[DFT-r2SCAN] Ti4SiAs3 (P-6m2): K0 = 126 GPa